Relaxed structures from a DFT study of a P vacancy near the interface of Al2O3 on In-terminated InP(001)

They can include metastable forms and reference structures, such as a clean host or a free molecule. Learned potentials proposed many of the starting structures, and made any amorphous part.

A periodic cell (Al58H2In56O98P47, net moment 1 μB), relaxed in r2SCAN:
261
Lattice="11.8136 0 0 0 11.8136 0 0.3338 0.4991 31.6408" pbc="T T T"
In 6.474 5.718 -0.003
In 0.52 0.144 0.073
In 8.996 3.05 0.141
O 7.907 10.86 0.112
In 2.773 3.311 0.224
In 11.517 6.32 0.169
In 6.074 0.043 0.43
In 8.941 9.246 0.919
In 2.947 9.095 1.01
P 4.535 4.775 1.542
P 7.424 1.782 1.713
P 10.293 4.659 1.682
P 1.553 1.72 1.826
P 7.328 7.499 1.77
P 1.367 7.422 1.862
P 10.666 10.785 1.893
P 4.562 10.649 2.05
In 5.877 3.275 3.131
In 8.971 0.304 3.216
In 0.047 3.254 3.164
In 3.089 6.089 3.23
In 8.89 6.128 3.246
In 2.98 0.339 3.398
In 5.996 9.004 3.379
In 0.056 9.1 3.364
P 10.42 1.804 4.748
P 1.57 4.643 4.68
P 7.367 4.696 4.72
P 7.521 10.568 4.718
P 4.544 1.787 4.763
P 10.395 7.542 4.766
P 4.447 7.6 4.802
P 1.555 10.587 4.821
In 8.666 3.012 6.042
In 5.974 0.199 6.185
In 2.977 3.19 6.224
In 8.939 9.048 6.224
In 11.863 0.275 6.254
In 11.835 5.977 6.289
In 5.951 6.152 6.285
In 3.004 9.104 6.286
P 7.406 1.688 7.749
P 1.394 1.866 7.734
P 4.448 4.67 7.707
P 7.563 7.503 7.738
P 1.502 7.602 7.68
P 4.502 10.594 7.723
P 10.386 10.57 7.684
In 11.54 3.554 9.007
In 2.935 0.308 9.144
In 9.168 5.853 9.096
In 8.958 0.234 9.197
In 5.928 3.226 9.193
In 2.979 6.164 9.174
In 6.021 9.052 9.159
In 11.854 9.078 9.158
P 4.451 1.728 10.632
P 10.416 1.783 10.592
P 1.444 4.705 10.59
P 7.449 4.683 10.628
P 4.499 7.61 10.629
P 10.389 7.57 10.613
P 1.493 10.597 10.613
P 7.446 10.571 10.634
In 2.931 3.221 12.048
In 2.965 9.082 12.042
In 5.971 0.265 12.09
In 11.842 0.264 12.113
In 8.913 3.197 12.092
In 5.983 6.154 12.131
In 8.904 9.052 12.085
In 11.868 6.165 12.157
P 4.451 4.656 13.546
P 4.458 10.55 13.464
P 1.482 1.789 13.576
P 7.442 1.76 13.566
P 10.387 4.65 13.62
P 7.49 7.587 13.635
P 1.523 7.662 13.622
P 10.34 10.557 13.574
In 3.021 0.258 14.891
In 8.908 0.287 15.05
In 2.997 6.124 15.037
In 5.984 9.174 14.956
In 5.915 3.183 15.051
In 11.756 9.049 15.101
In 11.824 3.202 15.168
In 8.947 6.074 15.167
P 4.623 1.474 16.44
P 4.605 7.588 16.431
P 1.406 10.748 16.359
P 7.274 10.766 16.461
P 10.392 1.643 16.647
P 7.407 4.573 16.625
P 1.556 4.705 16.584
P 10.489 7.457 16.727
In 2.961 9.121 17.436
In 8.811 9.119 17.538
In 3.029 2.936 17.648
In 6.312 6.433 17.959
In 0.315 0.426 18.174
In 8.82 2.981 18.155
In 6.026 0.344 18.45
O 1.481 7.951 18.351
In 0.463 6.163 18.457
O 7.288 8.107 18.6
O 1.489 2.026 18.776
O 7.757 1.395 19.141
O 4.418 3.305 19.149
H 9.587 4.058 19.272
O 2.652 10.147 19.299
O 8.597 10.24 19.357
O 3.339 5.977 19.662
Al 1.289 8.997 19.738
O 4.29 0.671 19.751
O 5.605 10.238 19.804
O 0.667 4.588 19.906
Al 7.114 9.292 19.918
Al 4.563 4.812 19.991
O 6.04 5.815 19.963
O 11.392 9.337 19.985
O 11.514 11.782 20.101
Al 1.085 2.909 20.234
Al 10.071 10.654 20.323
Al 3.948 10.834 20.317
O 11.692 6.937 20.622
Al 4.342 2.219 20.739
Al 7.923 1.409 20.953
O 11.371 2.461 21.003
O 6.212 2.167 21.121
Al 3.041 6.792 21.139
O 2.229 8.316 21.091
O 2.558 2.918 21.223
O 9.49 0.445 21.333
Al 0.398 5.485 21.392
O 7.119 8.228 21.384
Al 6.158 6.707 21.534
Al 10.928 8.331 21.493
O 4.711 4.006 21.582
O 9.532 9.542 21.606
O 8.49 3.052 21.695
Al 11.336 0.791 21.797
O 3.147 10.631 21.983
Al 10.216 3.248 22.133
Al 6.651 3.666 22.12
O 2.064 5.633 22.131
O 4.494 6.894 22.135
O 7.259 11.943 22.136
O 4.231 1.158 22.34
O 10.876 4.879 22.399
O 1.203 0.892 22.547
Al 3.022 4.059 22.587
O 6.872 5.432 22.551
O 9.822 7.38 22.631
Al 2.122 9.24 22.62
Al 8.43 8.563 22.679
O 0.302 9.049 22.673
Al 5.906 1.058 22.808
Al 8.906 11.513 23.01
Al 2.815 12.114 22.997
O 10.802 11.46 23.213
O 10.928 2.291 23.449
O 6.442 2.668 23.57
Al 10.194 6.012 23.647
O 1.566 3.71 23.764
O 2.842 8.088 23.786
O 4.102 4.729 23.873
O 8.5 9.977 23.861
Al 0.988 2.024 23.956
Al 3.775 6.546 23.974
O 7.568 7.699 24.024
Al 11.73 10.214 23.976
O 8.762 1.111 24.155
Al 7.166 6.012 24.249
O 1.748 10.324 24.233
O 8.876 5.186 24.446
O 2.745 1.21 24.544
O 6.089 0.426 24.584
O 11.669 6.347 24.596
Al 7.26 1.736 24.802
Al 1.133 5.088 24.871
O 5.274 6.837 24.855
Al 10.232 1.631 25.098
Al 2.362 8.963 25.252
Al 8.135 8.951 25.292
O 12.02 1.413 25.414
Al 4.988 4.527 25.386
O 6.726 4.752 25.42
O 2.567 5.941 25.389
O 10.956 9.557 25.412
O 6.324 9.561 25.583
O 9.405 7.585 25.761
Al 8.458 4.126 25.9
Al 11.324 7.755 25.875
O 10.156 3.312 25.983
Al 5.374 8.158 26.049
Al 3.654 1.373 26.06
O 4.573 2.94 26.132
Al 6.043 11.236 26.055
O 7.765 2.494 26.252
O 1.206 8.306 26.386
O 3.695 8.737 26.365
O 9.69 0.461 26.489
O 1.002 4.265 26.455
O 4.53 11.794 26.746
O 8.553 9.721 26.9
Al 10.232 10.514 26.885
Al 0.722 0.963 26.996
O 4.468 5.306 27.008
Al 2.587 5.072 27.145
Al 11.373 3.58 27.245
O 11.063 6.525 27.202
Al 9.298 6.64 27.243
O 6.533 7.449 27.244
O 12.034 11.162 27.242
O 2.361 1.425 27.31
O 8.614 5.043 27.441
O 6.903 12.077 27.407
Al 8.39 1.282 27.592
Al 2.569 8.071 27.75
Al 4.789 3.626 27.895
O 11.515 1.984 28.049
O 1.898 6.411 28.114
Al 5.53 6.315 28.262
Al 7.632 8.857 28.257
O 3.047 3.778 28.375
O 10.785 9.42 28.421
O 4.129 7.53 28.545
Al 5.363 12.142 28.535
O 4.866 2.054 28.626
O 6.135 4.615 28.646
Al 12.058 6.125 28.563
O 6.059 9.684 28.624
O 8.818 7.472 28.666
O 8.546 2.67 28.765
O 11.649 4.42 28.827
Al 0.387 10.355 28.776
Al 3.048 1.904 28.939
Al 7.865 4.249 28.908
O 1.978 9.509 28.861
O 9.201 12.118 29.035
O 3.666 11.93 29.341
Al 10.65 1.214 29.422
Al 5.151 8.546 29.57
Al 9.991 8.401 29.682
O 11.444 7.102 29.814
O 8.451 9.539 29.771
O 6.108 7.089 29.925
O 11.784 11.702 29.906
Al 3.002 10.489 29.977
Al 8.036 11.21 29.999
O 6.433 12.02 30.023
O 1.734 2.147 30.153
Al 0.566 3.492 30.178
O 8.127 4.834 30.609
O 10.911 2.475 30.733
O 4.155 9.361 30.721
H 4.305 2.994 30.888
O 1.285 4.738 31.198
O 10.387 8.474 31.431
O 2.105 10.834 31.442

A periodic cell (Al58H2In56O98P47, net moment 1 μB), relaxed in r2SCAN:
261
Lattice="11.8136 0 0 0 11.8136 0 0.3338 0.4991 31.6408" pbc="T T T"
In 6.466 5.732 0.01
In 0.501 0.142 0.095
O 7.92 10.871 0.112
In 8.999 3.07 0.155
In 2.755 3.316 0.24
In 11.49 6.328 0.181
In 6.089 0.058 0.438
In 2.939 9.102 1.017
In 8.96 9.28 0.951
P 4.532 4.767 1.558
P 7.439 1.794 1.721
P 10.29 4.666 1.711
P 1.521 1.736 1.847
P 7.352 7.508 1.777
P 1.35 7.425 1.856
P 4.56 10.659 2.041
P 10.659 10.815 1.972
In 11.802 3.215 3.23
In 5.921 3.292 3.154
In 3.065 6.088 3.216
In 8.982 0.394 3.306
In 8.86 6.106 3.287
In 2.973 0.345 3.387
In 5.996 9.011 3.362
In 0.049 9.074 3.39
P 4.568 1.776 4.733
P 1.569 4.617 4.696
P 7.53 10.572 4.699
P 7.39 4.665 4.772
P 10.406 7.492 4.822
P 4.408 7.623 4.763
P 1.54 10.594 4.811
P 10.317 1.941 4.902
In 6.029 0.236 6.17
In 11.811 0.293 6.192
In 3.049 3.192 6.201
In 5.921 6.163 6.202
In 8.945 9.071 6.211
In 0.132 6.002 6.325
In 3.009 9.134 6.269
In 8.884 3.464 6.512
P 1.534 1.733 7.651
P 7.433 1.714 7.716
P 4.487 4.667 7.702
P 1.549 7.625 7.711
P 7.458 7.586 7.662
P 4.537 10.597 7.686
P 10.395 10.575 7.679
In 8.966 5.815 8.83
In 11.894 3.331 9.023
In 2.99 0.223 9.153
In 8.935 0.247 9.156
In 5.933 3.16 9.184
In 3.039 6.161 9.165
In 11.819 9.05 9.158
In 6.004 9.087 9.16
P 10.439 1.794 10.542
P 10.321 7.442 10.477
P 4.45 1.692 10.644
P 1.518 4.716 10.616
P 7.452 4.662 10.585
P 4.521 7.615 10.638
P 1.484 10.56 10.605
P 7.471 10.565 10.63
In 8.924 8.983 12.016
In 2.962 9.062 12.047
In 5.992 0.246 12.091
In 11.854 0.257 12.09
In 2.971 3.196 12.077
In 8.938 3.212 12.056
In 6.013 6.142 12.11
In 11.824 6.15 12.105
P 7.472 1.76 13.538
P 4.486 4.65 13.546
P 4.465 10.534 13.459
P 10.345 10.521 13.517
P 1.486 1.773 13.572
P 10.396 4.638 13.613
P 1.501 7.629 13.588
P 7.51 7.572 13.622
In 3.029 0.24 14.888
In 5.996 9.157 14.944
In 8.919 0.255 15.012
In 5.945 3.168 15.047
In 2.994 6.108 15.016
In 11.761 9.04 15.078
In 11.829 3.185 15.164
In 8.957 6.065 15.163
P 4.632 1.467 16.432
P 4.605 7.574 16.415
P 1.409 10.733 16.351
P 7.282 10.756 16.444
P 10.394 1.613 16.625
P 7.423 4.564 16.626
P 1.561 4.692 16.575
P 10.497 7.453 16.718
In 2.966 9.108 17.433
In 8.814 9.111 17.532
In 3.033 2.923 17.645
In 6.31 6.423 17.954
In 8.829 2.954 18.144
In 0.317 0.414 18.172
O 1.482 7.946 18.349
In 6.025 0.334 18.448
In 0.479 6.152 18.456
O 7.284 8.101 18.589
O 1.486 2.019 18.771
O 7.753 1.384 19.139
O 4.413 3.302 19.148
H 9.614 4.02 19.258
O 2.652 10.141 19.293
O 8.596 10.233 19.349
O 4.287 0.668 19.749
O 3.326 5.971 19.662
Al 1.287 8.993 19.736
O 5.604 10.236 19.794
O 0.662 4.58 19.904
Al 7.113 9.285 19.911
Al 4.554 4.809 19.991
O 6.029 5.814 19.959
O 11.391 9.333 19.983
O 11.509 11.78 20.098
Al 1.081 2.901 20.233
Al 10.068 10.649 20.321
Al 3.945 10.831 20.315
O 11.691 6.932 20.619
Al 4.339 2.215 20.74
Al 7.918 1.405 20.952
O 11.368 2.456 21.003
O 6.208 2.165 21.118
Al 3.033 6.787 21.141
O 2.226 8.313 21.09
O 2.553 2.913 21.223
O 9.485 0.439 21.332
Al 0.391 5.479 21.392
O 7.114 8.223 21.378
Al 6.151 6.704 21.532
Al 10.925 8.325 21.491
O 4.705 4.002 21.581
O 9.527 9.533 21.6
O 8.487 3.048 21.692
Al 11.331 0.788 21.801
O 3.143 10.628 21.98
Al 10.212 3.243 22.133
Al 6.646 3.662 22.12
O 2.057 5.628 22.131
O 4.488 6.89 22.134
O 7.254 11.94 22.135
O 4.227 1.153 22.34
O 10.87 4.875 22.399
O 1.199 0.887 22.549
O 6.866 5.428 22.549
Al 3.015 4.055 22.59
O 9.819 7.374 22.63
Al 2.117 9.237 22.62
Al 8.426 8.558 22.677
O 0.297 9.044 22.673
Al 5.902 1.053 22.812
Al 8.901 11.51 23.011
Al 2.81 12.109 23
O 10.797 11.453 23.21
O 10.924 2.284 23.447
O 6.439 2.664 23.569
Al 10.188 6.008 23.649
O 1.56 3.706 23.767
O 2.836 8.085 23.787
O 4.096 4.726 23.875
O 8.495 9.973 23.857
Al 0.985 2.019 23.96
Al 3.767 6.543 23.978
O 7.561 7.695 24.02
Al 11.724 10.209 23.977
O 8.758 1.109 24.155
Al 7.159 6.008 24.249
O 1.743 10.321 24.232
O 8.868 5.182 24.446
O 2.74 1.208 24.547
O 6.086 0.422 24.586
O 11.661 6.342 24.6
Al 7.256 1.733 24.804
Al 1.126 5.084 24.876
O 5.266 6.836 24.858
Al 10.226 1.63 25.102
Al 8.126 8.949 25.291
Al 2.354 8.96 25.254
O 12.013 1.409 25.417
Al 4.978 4.528 25.393
O 6.717 4.751 25.422
O 2.56 5.939 25.392
O 10.949 9.557 25.415
O 6.315 9.559 25.583
O 9.395 7.583 25.762
Al 8.451 4.126 25.904
Al 11.315 7.753 25.879
O 10.15 3.312 25.984
Al 3.645 1.373 26.067
O 4.564 2.941 26.138
Al 5.364 8.158 26.053
Al 6.036 11.234 26.06
O 7.759 2.494 26.253
O 1.197 8.305 26.387
O 3.685 8.736 26.369
O 9.681 0.46 26.489
O 0.995 4.263 26.46
O 4.522 11.794 26.748
O 8.543 9.721 26.898
Al 10.223 10.515 26.889
Al 0.713 0.963 27.003
O 4.457 5.307 27.015
Al 2.575 5.073 27.156
O 11.053 6.527 27.209
Al 9.287 6.643 27.25
O 6.52 7.45 27.25
O 2.352 1.425 27.317
Al 11.365 3.58 27.251
O 12.023 11.164 27.254
O 8.605 5.045 27.445
O 6.895 12.077 27.411
Al 8.382 1.283 27.596
Al 2.556 8.073 27.756
Al 4.78 3.625 27.903
O 11.504 1.983 28.054
O 1.882 6.413 28.121
Al 5.518 6.316 28.271
Al 7.615 8.862 28.257
O 3.038 3.778 28.383
O 10.772 9.421 28.426
Al 5.356 12.138 28.543
O 4.858 2.052 28.633
Al 12.041 6.126 28.575
O 4.115 7.529 28.551
O 6.039 9.688 28.62
O 6.125 4.616 28.653
O 8.803 7.477 28.669
O 8.536 2.673 28.767
O 11.641 4.419 28.831
Al 0.371 10.358 28.79
Al 3.038 1.902 28.949
Al 7.856 4.253 28.917
O 1.962 9.51 28.87
O 9.195 12.121 29.035
O 3.657 11.928 29.345
Al 10.64 1.219 29.432
Al 5.136 8.55 29.573
Al 9.971 8.411 29.69
O 11.407 7.091 29.826
O 8.431 9.543 29.768
O 6.095 7.094 29.933
O 11.767 11.703 29.924
Al 2.988 10.491 29.984
Al 8.034 11.214 30.004
O 6.43 12.02 30.03
O 1.724 2.144 30.161
Al 0.559 3.492 30.185
O 8.116 4.842 30.618
O 10.902 2.481 30.74
O 4.139 9.361 30.726
H 4.28 2.983 30.907
O 1.275 4.743 31.2
O 10.396 8.519 31.433
O 2.094 10.839 31.451

A periodic cell (Al58H2In56O98P47, charge +1), relaxed in r2SCAN:
261
Lattice="11.8136 0 0 0 11.8136 0 0.3338 0.4991 31.6408" pbc="T T T"
In 0.521 0.151 0.057
In 8.972 3.022 0.104
O 7.881 10.859 0.108
In 2.753 3.288 0.193
In 11.523 6.296 0.151
In 6.051 0.045 0.417
In 8.914 9.231 0.874
In 2.946 9.094 1.001
P 4.517 4.749 1.537
P 7.41 1.775 1.706
P 10.277 4.638 1.654
P 1.546 1.718 1.832
P 7.315 7.49 1.769
P 1.362 7.415 1.854
P 10.636 10.784 1.854
P 4.555 10.647 2.053
In 11.808 3.225 3.138
In 5.871 3.263 3.13
In 8.953 0.296 3.202
In 3.103 6.093 3.2
In 8.861 6.077 3.209
In 0.054 9.134 3.303
In 2.971 0.333 3.395
In 5.986 8.998 3.371
P 10.402 1.789 4.749
P 1.568 4.6 4.664
P 7.362 4.678 4.725
P 10.335 7.586 4.708
P 7.509 10.564 4.71
P 4.529 1.785 4.764
P 4.438 7.592 4.801
P 1.544 10.575 4.814
In 0.316 6.356 5.959
In 8.671 3.011 6.068
In 5.971 0.202 6.18
In 11.859 0.27 6.244
In 2.995 3.18 6.262
In 5.957 6.152 6.277
In 3.034 9.133 6.278
In 8.914 9.078 6.251
P 1.406 1.837 7.734
P 4.472 4.662 7.71
P 7.559 7.502 7.732
P 1.54 7.632 7.734
P 4.514 10.592 7.732
P 10.388 10.576 7.687
P 7.403 1.672 7.751
In 9.197 5.853 9.043
In 11.587 3.455 9.07
In 8.946 0.222 9.209
In 2.948 0.295 9.163
In 5.947 3.212 9.211
In 3.005 6.111 9.202
In 6.024 9.039 9.171
In 11.819 9.093 9.194
P 4.462 1.72 10.64
P 10.405 1.753 10.62
P 1.453 4.683 10.612
P 7.493 4.684 10.599
P 10.386 7.544 10.614
P 4.502 7.595 10.631
P 1.502 10.584 10.619
P 7.447 10.555 10.642
In 11.858 0.247 12.139
In 5.979 0.255 12.106
In 2.952 3.208 12.076
In 8.915 3.199 12.112
In 6.012 6.144 12.123
In 8.909 9.038 12.097
In 2.972 9.066 12.06
In 11.872 6.156 12.175
P 4.478 4.653 13.543
P 4.465 10.539 13.469
P 1.491 1.781 13.586
P 7.448 1.754 13.571
P 10.396 4.643 13.63
P 7.498 7.575 13.639
P 1.528 7.651 13.628
P 10.348 10.543 13.577
In 3.03 0.247 14.903
In 3.015 6.116 15.041
In 5.993 9.166 14.967
In 8.916 0.279 15.058
In 5.925 3.177 15.066
In 11.764 9.039 15.116
In 11.83 3.193 15.186
In 8.956 6.068 15.181
P 4.63 1.467 16.445
P 4.612 7.583 16.436
P 1.413 10.741 16.362
P 7.282 10.76 16.462
P 7.416 4.568 16.632
P 1.569 4.699 16.583
P 10.399 1.632 16.653
P 10.495 7.451 16.734
In 2.97 9.117 17.447
In 8.818 9.116 17.549
In 3.034 2.926 17.656
In 6.319 6.429 17.966
In 0.326 0.415 18.185
In 8.827 2.973 18.165
O 1.479 7.955 18.349
In 6.027 0.339 18.464
In 0.486 6.157 18.464
O 7.288 8.109 18.601
O 1.486 2.026 18.776
O 7.756 1.393 19.145
O 4.421 3.308 19.151
H 9.599 4.056 19.271
O 2.644 10.152 19.299
O 8.592 10.244 19.359
O 3.33 5.978 19.662
Al 1.28 8.997 19.739
O 4.285 0.675 19.752
O 5.601 10.244 19.798
O 0.664 4.587 19.908
Al 7.11 9.295 19.921
Al 4.557 4.815 19.993
O 6.034 5.819 19.965
O 11.381 9.337 19.977
O 11.513 11.781 20.107
Al 1.082 2.908 20.237
Al 10.066 10.658 20.326
Al 3.941 10.838 20.319
O 11.698 6.942 20.622
Al 4.34 2.222 20.743
Al 7.92 1.412 20.959
O 11.367 2.462 21.004
O 6.208 2.168 21.124
Al 3.037 6.795 21.139
O 2.228 8.32 21.089
O 2.556 2.92 21.223
O 9.487 0.448 21.336
Al 0.395 5.488 21.395
O 7.113 8.233 21.386
Al 6.155 6.711 21.536
Al 10.923 8.333 21.492
O 4.708 4.009 21.583
O 9.528 9.547 21.61
O 8.486 3.056 21.695
Al 11.332 0.795 21.801
O 3.144 10.635 21.983
Al 10.212 3.252 22.132
Al 6.647 3.67 22.121
O 2.062 5.636 22.132
O 4.49 6.896 22.135
O 7.256 11.946 22.142
O 4.227 1.162 22.342
O 10.872 4.883 22.398
O 1.199 0.896 22.549
Al 3.019 4.062 22.587
O 6.869 5.436 22.553
O 9.817 7.383 22.629
Al 2.119 9.243 22.618
Al 8.426 8.568 22.682
O 0.299 9.056 22.669
Al 5.902 1.063 22.811
Al 8.902 11.517 23.015
Al 2.81 12.116 22.999
O 10.798 11.468 23.22
O 10.923 2.297 23.45
O 6.438 2.674 23.574
Al 10.19 6.015 23.645
O 1.563 3.713 23.764
O 2.839 8.091 23.785
O 4.099 4.732 23.873
O 8.497 9.982 23.866
Al 0.983 2.03 23.954
Al 3.773 6.55 23.971
O 7.564 7.704 24.027
Al 11.728 10.219 23.974
O 8.756 1.115 24.162
Al 7.162 6.017 24.25
O 1.745 10.327 24.233
O 8.874 5.192 24.45
O 2.741 1.211 24.547
O 6.081 0.434 24.59
O 11.666 6.353 24.593
Al 7.255 1.743 24.807
Al 1.129 5.094 24.867
O 5.272 6.838 24.855
Al 10.229 1.635 25.097
Al 2.36 8.967 25.25
Al 8.132 8.956 25.295
O 12.016 1.425 25.416
Al 4.986 4.529 25.383
O 6.723 4.756 25.423
O 2.564 5.944 25.388
O 10.954 9.562 25.412
O 6.323 9.567 25.591
O 9.401 7.592 25.762
Al 8.453 4.13 25.898
Al 11.321 7.76 25.87
O 10.148 3.313 25.986
Al 5.373 8.161 26.044
Al 3.652 1.377 26.057
O 4.567 2.945 26.135
Al 6.041 11.242 26.057
O 7.757 2.5 26.262
O 1.204 8.311 26.387
O 3.694 8.741 26.364
O 9.689 0.468 26.497
O 0.997 4.273 26.455
O 4.529 11.801 26.756
O 8.553 9.724 26.907
Al 10.23 10.519 26.881
Al 0.721 0.968 26.993
O 4.464 5.311 27.008
Al 2.584 5.077 27.137
Al 11.369 3.583 27.24
O 11.059 6.527 27.196
Al 9.295 6.641 27.239
O 6.529 7.456 27.25
O 12.032 11.168 27.24
O 2.359 1.429 27.311
O 8.609 5.046 27.442
O 6.9 12.081 27.414
Al 8.385 1.289 27.594
Al 2.569 8.075 27.746
Al 4.783 3.634 27.893
O 11.521 1.991 28.056
O 1.902 6.413 28.111
Al 5.522 6.319 28.258
Al 7.639 8.855 28.262
O 3.04 3.784 28.379
O 10.787 9.422 28.422
Al 12.06 6.128 28.548
O 4.128 7.539 28.547
Al 5.355 12.157 28.529
O 4.862 2.066 28.632
O 6.127 4.621 28.649
O 6.079 9.687 28.65
O 8.821 7.47 28.669
O 8.543 2.675 28.782
O 11.638 4.427 28.825
Al 0.391 10.355 28.767
Al 3.044 1.911 28.933
Al 7.855 4.256 28.902
O 1.98 9.514 28.861
O 9.192 12.119 29.04
O 3.659 11.942 29.347
Al 10.645 1.207 29.413
Al 5.152 8.55 29.573
Al 10.001 8.394 29.678
O 11.464 7.111 29.803
O 8.465 9.536 29.789
O 6.099 7.087 29.933
O 11.787 11.703 29.902
Al 3 10.495 29.974
Al 8.018 11.206 29.989
O 6.421 12.03 30.019
O 1.742 2.162 30.167
Al 0.553 3.493 30.165
O 8.108 4.836 30.613
O 10.91 2.466 30.73
O 4.154 9.369 30.723
H 4.325 2.979 30.905
O 1.269 4.736 31.2
O 10.378 8.436 31.437
O 2.104 10.837 31.446
In 6.795 6.215 31.636
